r2SCAN shifted to the HSE06 gap run on half-Heusler ScAuSn finished: long-wavelength refractive index = 4.14, clamped-ion dielectric permittivity ε(∞) = 17.1, index of refraction at 589 nm = 5.66, photon energy at which the direct absorption coefficient reaches 1 μm⁻¹ = 1.68 eV, calculated absorption onset energy minus bandgap = 1.37 eV, photon energy at which the direct absorption coefficient reaches 10 μm⁻¹ = 1.69 eV
r2SCAN+rVV10 shifted to the HSE06 gap run on rhombohedral Y₃ScSe₆ (#148) finished: long-wavelength refractive index = 2.52, clamped-ion dielectric permittivity ε(∞) = 6.37, index of refraction at 589 nm = 2.72, Δn(λ → ∞) = 0.044, birefringence at a wavelength of 589 nm = 0.048, Abbe value = 9.1
r2SCAN+rVV10 shifted to the HSE06 gap run on C12H12F6N4Si (P-1) finished: long-wavelength refractive index = 1.73, clamped-ion dielectric permittivity ε(∞) = 2.98, index of refraction at 589 nm = 1.77, Δn(λ → ∞) = 0.425, birefringence at a wavelength of 589 nm = 0.485, Abbe value = 22
r2SCAN+rVV10 shifted to the HSE06 gap run on monoclinic Rb₂GeOSeS (#12) finished: long-wavelength refractive index = 1.87, clamped-ion dielectric permittivity ε(∞) = 3.51, index of refraction at 589 nm = 1.93, Δn(λ → ∞) = 0.251, birefringence at a wavelength of 589 nm = 0.295, Abbe value = 21
r2SCAN+rVV10 shifted to the HSE06 gap run on C11H13NO (P21) finished: long-wavelength refractive index = 1.73, clamped-ion dielectric permittivity ε(∞) = 2.98, index of refraction at 589 nm = 1.76, Δn(λ → ∞) = 0.031, birefringence at a wavelength of 589 nm = 0.036, Abbe value = 27
r2SCAN+rVV10 shifted to the HSE06 gap run on triclinic Ag₅CdCl₁₂ (#2) finished: long-wavelength refractive index = 2.38, clamped-ion dielectric permittivity ε(∞) = 5.69, index of refraction at 589 nm = 2.43, Δn(λ → ∞) = 0.808, birefringence at a wavelength of 589 nm = 0.696, photon energy at which the direct absorption coefficient reaches 1 μm⁻¹ = 1.44 eV
r2SCAN+rVV10 shifted to the HSE06 gap run on triclinic C₅H₈N₄O₆ (#2) finished: long-wavelength refractive index = 1.76, clamped-ion dielectric permittivity ε(∞) = 3.11, index of refraction at 589 nm = 1.83, Δn(λ → ∞) = 0.523, birefringence at a wavelength of 589 nm = 0.636, Abbe value = 11
r2SCAN+rVV10 shifted to the HSE06 gap run on orthorhombic LiYPaS₄ (#74) finished: long-wavelength refractive index = 2.24, clamped-ion dielectric permittivity ε(∞) = 5.03, index of refraction at 589 nm = 2.32, Δn(λ → ∞) = 0.071, birefringence at a wavelength of 589 nm = 0.372, photon energy at which the direct absorption coefficient reaches 1 μm⁻¹ = 1.63 eV